Computed values

When ordered Sn₀.₂Si₀.₈C (I4̄m2) is calculated with PET-OMat-S (machine-learned potential), the atomic volume is 11.5 Å³/atom.

We ran PET-OMAD-S (machine-learned potential) on K3TaO8 (I-42m) (-0.8% biaxial strain in the (001) plane) and found that its atomic volume is 14.8 Å³/atom.

We ran DFT (PBE) on ScGaO₃ (Pnma) (+1.5% uniaxial deformation along [001]) and found that its atomic volume is 10.4 Å³/atom.

We ran WC on Na₂Ti₃Cl₈ (R3m) and found that its computed electronic band gap is 0.39 eV.